Simulation summary

Task: estimate the HSEsol result for a (010) slab of orthorhombic manganese cobalt aluminum boride (MnCoAlB$_{2}$) in Amm2, no. 38 (5.8-Å-thick slab).
Answer: DOS near E$_{F}$ (about ±0.2 eV) 0.336 states/eV per atom

Task: estimate the HISS result for orthorhombic GeSi$_{3}$C$_{3}$Sn in Amm2, no. 38.
Answer: DOS near E$_{F}$ (about ±0.2 eV) 0.050 states/eV per atom

Task: estimate the HSE06 result for MgScPd4Sn2 in R-3m.
Answer: DOS near E$_{F}$ (about ±0.2 eV) 0.343 states/eV per atom

Q: What does PBEsol give for orthorhombic Ti-Zn-Al compound Ti$_{3}$ZnAl(001) surface in Cmcm, no. 63 (7.8-Å-thick slab)?
A: The DOS near E$_{F}$ (about ±0.2 eV) is 1.294 states/eV per atom.

Task: estimate the HSE06 result for Nb5Pd2 in I4/mmm.
Answer: DOS near E$_{F}$ (about ±0.2 eV) 0.703 states/eV per atom

Task: estimate the r2SCAN result for monoclinic Ta-Ru compound Ta$_{5}$Ru(100) surface in C2/m, no. 12 (9.7-Å-thick slab).
Answer: DOS near E$_{F}$ (about ±0.2 eV) 0.900 states/eV per atom

Q: What does HSE12s give for tetragonal Fe-Co-Ga compound FeCoGa(100) surface in I4mm, no. 107 (7.1-Å-thick slab)?
A: The DOS near E$_{F}$ (about ±0.2 eV) is 0.218 states/eV per atom, the spin polarization near E$_{F}$ is 47.97 % and the largest local spin magnetic moment μ$_{spin}$ is 3.397 μ_B.

Task: estimate the PBEsol+SOC result for a (010)-oriented film of Cr-Pt compound CrPt$_{5}$ (around 12 angstroms thick, outermost platinum swapped out for nickel).
Answer: DOS near E$_{F}$ (about ±0.2 eV) 1.354 states/eV per atom, largest local spin magnetic moment μ$_{spin}$ 2.166 μ_B and largest single-atom μ$_{orb}$ (magnitude) 0.065 μ_B

Task: estimate the PBEsol result for tetragonal V-Cr compound VCr$_{8}$ in I4/mmm, no. 139.
Answer: DOS near E$_{F}$ (about ±0.2 eV) 0.587 states/eV per atom, shear modulus (VRH average) 127.8 GPa, VRH Young's modulus 331.8 GPa, elastic stiffness c11 520.9 GPa, elastic stiffness c12 151.9 GPa and elastic stiffness c13 147.8 GPa

Q: What does r2SCAN give for hexagonal Fe-Pt compound FePt$_{2}$ in P6$_{3}$/mmc, no. 194?
A: The DOS near E$_{F}$ (about ±0.2 eV) is 0.636 states/eV per atom, the spin polarization near E$_{F}$ is -51.27 % and the largest local spin magnetic moment μ$_{spin}$ is 3.412 μ_B.

Task: estimate the mTASK result for BaSrIn in F-43m.
Answer: DOS near E$_{F}$ (about ±0.2 eV) 1.399 states/eV per atom and mean Fermi speed 2.115 10⁵ m/s

Q: What does WC give for the (100) surface of VPt4 in I4/m (9.2 Å film)?
A: The DOS near E$_{F}$ (about ±0.2 eV) is 0.863 states/eV per atom.

Q: What does HISS give for tetragonal Sn$_{4}$PSe$_{3}$ in I4/mmm, no. 139?
A: The DOS near E$_{F}$ (about ±0.2 eV) is 0.320 states/eV per atom.

Task: estimate the PBEsol result for the (001) surface of CeTiGe in P4/nmm (15.5 Å film).
Answer: DOS near E$_{F}$ (about ±0.2 eV) 2.439 states/eV per atom, spin polarization near E$_{F}$ 13.74 % and largest local spin magnetic moment μ$_{spin}$ 0.673 μ_B

Q: What does r2SCAN+rVV10 give for rhombohedral Ni-Al compound NiAl$_{6}$(0001) surface in R$\bar{3}$, no. 148 (11.2-Å-thick slab) (remark: doubtful)?
A: The DOS near E$_{F}$ (about ±0.2 eV) is 0.374 states/eV per atom.

Q: What does r2SCAN give for tetragonal Ta-Ni compound TaNi(001) surface in P4/nmm, no. 129 (11.5-Å-thick slab)?
A: The DOS near E$_{F}$ (about ±0.2 eV) is 0.774 states/eV per atom.

Task: estimate the r2SCAN+rVV10 result for rhombohedral Ni-Ag-Cu compound NiAgCu$_{2}$(11$\bar{2}$0) surface in R3m, no. 160 (7.9-Å-thick slab).
Answer: DOS near E$_{F}$ (about ±0.2 eV) 0.489 states/eV per atom, spin polarization near E$_{F}$ -26.39 % and largest local spin magnetic moment μ$_{spin}$ 0.760 μ_B

Task: estimate the PBEsol result for rhombohedral Ca-Rh-Au compound Ca$_{4}$RhAu$_{3}$(10$\bar{1}$0) surface in R$\bar{3}$m, no. 166 (7.2-Å-thick slab) (remark: doubtful).
Answer: DOS near E$_{F}$ (about ±0.2 eV) 0.346 states/eV per atom

Q: What does BEEF-vdW give for trigonal nickel selenide (NiSe) in P$\bar{3}$m1, no. 164?
A: The DOS near E$_{F}$ (about ±0.2 eV) is 0.973 states/eV per atom and the mean Fermi speed is 3.145 10⁵ m/s.

Q: What does HSE06 give for tetragonal Ti-Ru-Ga compound Ti$_{4}$Ru$_{5}$Ga(110) surface in P4/mmm, no. 123 (8.6-Å-thick slab)?
A: The DOS near E$_{F}$ (about ±0.2 eV) is 0.462 states/eV per atom.

Q: What does PBEsol give for ThCr2Si2-type SrRh$_{2}$As$_{2}$(101) surface (15.2-Å-thick slab)?
A: The DOS near E$_{F}$ (about ±0.2 eV) is 0.409 states/eV per atom.

Task: estimate the HISS result for orthorhombic Pt-Pd compound Pt$_{4}$Pd$_{3}$(010) surface in Immm, no. 71 (5.9-Å-thick slab).
Answer: DOS near E$_{F}$ (about ±0.2 eV) 1.043 states/eV per atom

Q: What does PBEsol give for a (001) film of PdIn (about 10 Å thick, with Cd for the outermost In)?
A: The DOS near E$_{F}$ (about ±0.2 eV) is 0.369 states/eV per atom.

Q: What does r2SCAN give for hexagonal Hf$_{4}$SbAs$_{2}$P(11$\bar{2}$0) surface in P$\bar{6}$m2, no. 187 (3.8-Å-thick slab)?
A: The DOS near E$_{F}$ (about ±0.2 eV) is 0.478 states/eV per atom.